1. Al2CoCu3 (No. 65): SevenNet-0 (machine-learned potential) bulk modulus 137 GPa